DFT results

With HSE06, we obtain for an N vacancy near the interface of a SiO₂ layer on top of Si₃N₄ (1.1 Å into the amorphous Si3N4 from interface 2, at a site bonded to 3 Si) (remark: one site in one model; the defect moves or rebonds away from this site; this method missed its lab check) an E(+1/0) − EV, with EV of amorphous Si₃N₄ of 2.29 eV, a conduction band minimum of amorphous Si₃N₄ minus the (+1/0) charge transition level of 2.16 eV, an E(+1/0) − EV, with EV of amorphous SiO₂ of 4.62 eV, a conduction band minimum of amorphous SiO₂ minus the (+1/0) charge transition level of 2.86 eV, an E(0/-1) − EV, with EV of amorphous Si₃N₄ of 2.68 eV and a conduction band minimum of amorphous Si₃N₄ minus the (0/-1) charge transition level of 1.77 eV.
With HSE06, we obtain for an N vacancy close to the Si₃N₄/Al₀.₂₅Ga₀.₇₅N interface for the two polar orientations of Al₀.₂₅Ga₀.₇₅N (5.8 Å into the Al0.25Ga0.75N from interface 2, the N face, (000-1), of Al0.25Ga0.75N against Si3N4, at a site bonded to 2 Al + 2 Ga) (remark: one site in one model; this method missed its lab check) an E(+2/+1) − EV, with EV of amorphous Si₃N₄ of 0.51 eV, a conduction band minimum of amorphous Si₃N₄ minus the (+2/+1) charge transition level of 3.93 eV, an E(+1/0) − EV, with EV of Al₀.₂₅Ga₀.₇₅N of 3.69 eV, a depth of the (+1/0) level below the Al₀.₂₅Ga₀.₇₅N conduction band minimum of 0.03 eV, an E(+1/0) − EV, with EV of amorphous Si₃N₄ of 3.29 eV and a conduction band minimum of amorphous Si₃N₄ minus the (+1/0) charge transition level of 1.15 eV.
Calculations on an N vacancy near the interface of Si3N4 on the polar faces of GaN (6.0 Å into the GaN from interface 2, the N face, (000-1), of GaN against Si3N4, at a site bonded to 4 Ga) with HSE06 (remark: one site in one model; this method missed its lab check) yield an E(+1/0) − EV, with EV of amorphous Si₃N₄ of 2.79 eV, a conduction band minimum of amorphous Si₃N₄ minus the (+1/0) charge transition level of 1.66 eV, an E(0/-1) − EV, with EV of GaN of 3.11 eV, a depth of the (0/-1) level below the GaN conduction band minimum of 0.10 eV, an E(0/-1) − EV, with EV of amorphous Si₃N₄ of 2.86 eV and a conduction band minimum of amorphous Si₃N₄ minus the (0/-1) charge transition level of 1.58 eV.
With TASK, we obtain for N vacancy near the amorphous Al₂O₃/amorphous Si₃N₄ interface (0.2 Å into the amorphous Si3N4 from interface 2, at a site bonded to 2 Al + 2 Si) (remark: one site in one model; the same calculation in HSE06 missed its lab check) an E(0/-1) − EV, with EV of amorphous Si₃N₄ of 1.95 eV.